First-principles data

DFT (PBEsol) run on Zr (hcp) bicrystal with a (112̄4) symmetric tilt boundary, rotation axis [11̄00] (remark: not checked against measurements; a lower structure may exist; the work of separation may be too high; may not be converged; may depend on the cell's size; the boundary is a wide layer) finished: work of separation = 3.46 J/m²